DFT results

Compound  Symmetry  System  Functional  Remark  Specific surface energy [J/m²]
tetragonal Mg2CdZn2Te5(100)  No. 119  film thickness 8.9 Å  TM  doubtful: it includes the strain energy of another functional's geometry  0.3
monoclinic ferric arsenate(001)  -  film thickness 11.0 Å  vdW-DF  not the ground state; doubtful: it includes the strain energy of another functional's geometry  0.7
monoclinic In2Te(100)  No. 12  film thickness 12.9 Å  GGA-PBEsol  -  0.4
MgGa2GeO6  C2/c  (110) surface, 12.9 Å film  GGA-PBEsol  -  1.0
cubic PtGaGe(110)  No. 216  film thickness 4.2 Å  HSE  doubtful: it includes the strain energy of another functional's geometry  1.0
hexagonal TaNiGa(10-10)  No. 189  film thickness 10.9 Å  r²SCAN+rVV10  -  3.0
BaPdCuSi  R3m  (11-20) surface, 8.4 Å film  PET-OMat-S (machine-learned potential)  -  0.8
tetragonal W2IrRh(110)  No. 123  film thickness 5.8 Å  GGA-PBEsol  -  3.7
monoclinic ordered Mg0.5Cd0.5S(010)  No. 8  film thickness 6.1 Å  DFT-LDA  doubtful: it includes the strain energy of another functional's geometry  0.7
tetragonal CoGaGe(100)  No. 129  film thickness 5.9 Å  SevenNet-l3i5 (machine-learned potential)  -  0.8
Rb2PdP2  Cmcm  (100) surface, 6.5 Å film  MACE-MPA-0 (machine-learned potential)  -  0.2
monoclinic Hf2CoSn(010)  No. 11  film thickness 5.4 Å  GGA-PBEsol  -  1.9
tetragonal Nb5W2(100)  No. 139  film thickness 6.4 Å  HSE  doubtful: it includes the strain energy of another functional's geometry  3.1
tetragonal Mo2IrNiGe2(001)  No. 115  film thickness 18.9 Å  HSE  doubtful: it includes the strain energy of another functional's geometry  1.3
trigonal Co5Pd(10-10)  No. 164  film thickness 8.8 Å  optPBE-vdW  doubtful: it includes the strain energy of another functional's geometry  2.1
hexagonal UPt2Sn(11-20)  No. 194  film thickness 6.2 Å  MACE-MPA-0 (machine-learned potential)  -  1.1
Mn3Sn  P63/mmc  (10-10) surface, 4.6 Å film  PET-OMat-S (machine-learned potential)  -  1.1
tetragonal VPt7(100)  No. 139  film thickness 3.9 Å  PBEsol+SOC  doubtful: it includes the strain energy of another functional's geometry  2.3
tetragonal Zr4Al(110)  No. 87  film thickness 14.9 Å  r²SCAN+SOC  doubtful: it includes the strain energy of another functional's geometry  2.1
cubic ZrRuIrAl(110)  No. 216  film thickness 6.6 Å  revTPSS  doubtful: it includes the strain energy of another functional's geometry  2.5
tetragonal Sc3Ru2Ir(110)  No. 123  film thickness 6.7 Å  r²SCAN  -  2.1
MgHgZn2S4  R3m  (11-20) surface, 9.8 Å film  HSE  -  0.4
orthorhombic CoPd5(100)  No. 65  film thickness 5.7 Å  MEAM (force field)  -  1.8
Cd3HgS3Se  Cm  (010) surface, 8.4 Å film  r²SCAN+D4  doubtful: it includes the strain energy of another functional's geometry  0.4
rhombohedral CsAcS2(11-20)  No. 166  film thickness 6.6 Å  HSEsol  doubtful: it includes the strain energy of another functional's geometry  0.7
monoclinic In2Au2Sn(010)  No. 11  film thickness 7.1 Å  PET-OMAD-S (machine-learned potential)  -  0.7
tetragonal CeCo2Ge2(100)  No. 139  film thickness 4.0 Å  PBEsol+SOC  -  1.4
black orthorhombic caesium lead iodide(001)  -  film thickness 8.8 Å  r²SCAN  -  0.1
tetragonal PtCu2(001)  No. 141  film thickness 22.3 Å  HSE  doubtful: it includes the strain energy of another functional's geometry  1.7
Ca2Pd6Sn  P-3m1  (0001) surface, 6.0 Å film  TM  doubtful: it includes the strain energy of another functional's geometry  1.2
tetragonal ordered Rb0.8K0.2F(100)  No. 139  film thickness 7.9 Å  r²SCAN+SOC  -  0.4
TaNb2Mo3  Cmm2  (010) surface, 11.4 Å film  r²SCAN+SOC  doubtful: it includes the strain energy of another functional's geometry  2.7